In2AlAs3 (space group Cmc21) was studied in PBEsol, where its lowest optical phonon at the zone centre (negative if imaginary) equals 43.89 cm⁻¹, its mean lattice thermal conductivity at 300 K equals 12.08 W/(m K) and its mean lattice thermal conductivity at 300 K with a single isotope of each element equals 12.09 W/(m K).
PtInF6 (space group C2/m) was studied in optB88-vdW, where its lowest optical phonon at the zone centre (negative if imaginary) equals 78.44 cm⁻¹.
Within r2SCAN, Li3Sc3Ag3Al2Ga (space group Imm2, #44) (-1% (001) biaxial strain) is found to have a lowest optical phonon at the zone centre (negative if imaginary) of 77.32 cm⁻¹.
Within r2SCAN, ordered Hg0.5Zn0.5S0.5Te0.5 (space group I212121, #24) (uniaxial [001] strain of -0.75%) is found to have a lowest optical phonon at the zone centre (negative if imaginary) of 32.07 cm⁻¹, a mean lattice thermal conductivity at 300 K of 1.389 W/(m K) and a mean lattice thermal conductivity at 300 K with a single isotope of each element of 1.400 W/(m K).